Compound  Case  Theory  Substitutional energy [eV]
Chevrel-phase Mo3Se4  B on the Se site (3-fold site), 1 of 16 replaced  r2SCAN+D3(BJ)-ATM  3.49